crystal; case; method; remark; result
near-interfacial V_O in an amorphous HfO2/InGaZn4O7 bilayer, both layers amorphous; z = 0.2 Å into a-HfO2 (z = 0 at interface 1), bonding neighbors: 2 Hf, 1 Zn; TASK; "one site in one model; one charge is only metastable; includes a wider rearrangement of the stack; not converged with the cell's size; the same calculation in HSE06 missed its lab check"; thermodynamic charge-state transition energy (+1/0) measured from the valence band top of amorphous InGaZn4O7 3.02 eV
N-decorated O vacancy near the interface of amorphous Al2O3 on amorphous InGaZn4O7; a-Al2O3 side of interface 1, d = 0.2 Å; HISS; "one site in one model; a metastable level in HSE06; the same calculation in HSE06 missed its lab check"; "thermodynamic charge-state transition energy (+1/0) measured from the valence band top of amorphous InGaZn4O7 1.56 eV; thermodynamic charge-state transition energy (0/-1) measured from the valence band top of amorphous InGaZn4O7 1.78 eV"